DFT results

| crystal | case | functional | remark | result |
|---|---|---|---|---|
| gas-phase abstraction from ScCl₃ by SiH₃ to form ScCl₂ and SiH₃Cl | - | CCSD(T)//ωB97X-D3(BJ) | the same calculation in ωB97M-V missed its lab check on transition metals' reaction enthalpies | reaction enthalpy at 298 K 63.8 kJ/mol |
| gaseous ZrOCl | name: chlorooxozirconium | ωB97X-D3(BJ) | - | Hirshfeld charge on the Zr atom 0.70 e; Hirshfeld charge on the O atom -0.46 e; Hirshfeld charge on the Cl atom -0.24 e; Hirshfeld spin population on the Zr atom 0.98; Hirshfeld spin population on the O atom 0.00; Hirshfeld spin population on the Cl atom 0.01 |